First-principles data

Crystal & Symmetry & Case & Functional & Remark & Equilibrium activation energy Q for diffusion via Ni vacancies in the Ni-rich limit, measured from its lowest-energy site [eV] & Activation energy for Ni-vacancy-mediated diffusion at equilibrium under Si-rich conditions, referenced to the most stable site [eV] \\
\hline
orthorhombic Ni2Si & Pnma, #62 & niobium impurity atoms dissolved, element-rich limits at μi = μi(pure element) or where a vacancy formation energy reaches zero, other compounds neglected & optB86b-vdW on r²SCAN geometries & the same calculation in r2SCAN missed its lab check & 3.44 & 1.87 \\